pyrochlore Pt<sub>2</sub>In<sub>2</sub>O<sub>7</sub>
functional: r2SCAN
modulus of rigidity: 110 GPa
E-modulus: 283 GPa

Sr<sub>16</sub>Bi<sub>7</sub>PdSc<sub>7</sub>HfO<sub>48</sub> in #2, (-111) surface plane
functional: r2SCAN
remark: may be polar
surface energy: 1.29 J m⁻²

LaHfO3F in Cc
functional: r2SCAN
calculated smallest direct gap: 5.20 eV

Ti3Sn2C2 in P-3m1, (0001) surface
functional: r2SCAN
surface energy: 0.67 J m⁻²

V<sub>3</sub>Ga<sub>2</sub>N<sub>2</sub> (vanadium gallium nitride) in #187
functional: r2SCAN
E<sub>f</sub>: -0.81 eV/atom

SrGeTe<sub>2</sub> in #166
functional: r²SCAN+rVV10
magnetic moment per atom: 0.00 μ_B/atom

Ca4H5(NH)(NH2) in Pmc21
functional: DD-r²SCANH
minimum direct energy gap less the fundamental gap with the dielectric-dependent hybrid DD-r²SCANH: 0.50 eV

LiLa<sub>2</sub>AgTe<sub>4</sub> (lithium lanthanum silver telluride) in #81
functional: r²SCAN+rVV10
magnetic moment per atom: 0.00 μ_B/atom

Zr-Co-Sn compound ZrCo<sub>4</sub>Sn in #216, double counting: fixed, kelvin: 600
functional: r²SCAN+DMFT at 600 K with a fixed double counting, paramagnetic
calculated paramagnetic-phase band gap from dynamical mean-field theory: 0.0 eV
DMFT quasiparticle mass enhancement m*/m<sub>b</sub>: 1.50
coefficient of the T-linear electronic heat capacity per formula unit in DMFT: 20.0 mJ/(mol K²)
max. long-lived local moment m<sub>z</sub> (DMFT, PM phase): 0.30 Bohr magnetons
largest equal-time local moment along one axis in DMFT: 1.45 Bohr magnetons

BeZrTe (beryllium zirconium telluride) in #63
functional: r2SCAN
magnetic moment per atom: 0.00 μ_B/atom

LiAl<sub>2</sub>SbTe<sub>2</sub> in #119
functional: r²SCAN+rVV10
V/N: 29.4 A^3/atom

CuAl<sub>3</sub>TeS<sub>4</sub> in #1
functional: HSE06
calculated smallest direct gap: 3.35 eV
calculated electronic band gap E<sub>g</sub> with SOC included: 3.17 eV